Computed values

Compound; Symmetry; System; Theory; Remark; Theoretical band gap [eV]
tetragonal Fe2Co; I4/mmm, #139; under 4 GPa; AM05; -; 0.00
Zr4C3O; Cmmm; -; HSE; -; 0.00
trigonal SnCdTe2; P3m1, #156; biaxially strained by +1.5% in the (0001) plane; LDA; doubtful: the gap is so narrow that the bands may be crossed or inverted; 0.14
CaIn2PbBr6; R3; -; HSE; -; 3.80